First-principles data

- breakdown of CHOH already adsorbed on ruthenium (10-11) into CH* and OH*: r²SCAN+rVV10//rev-vdW-DF2 (remark: the same calculation in rev-vdW-DF2 missed its lab check) activation barrier relative to the adsorbed reactant 0.26 eV
- the reaction chd* → cyclo[CH2CHCHCHCHCH]* + H* on Mo(321), chd: 1,3-cyclohexadiene: optB88-vdW//rev-vdW-DF2 (remark: the same calculation in rev-vdW-DF2 missed its lab check) activation barrier relative to the adsorbed reactant 0.63 eV, apparent activation energy relative to the gas-phase reactant -2.24 eV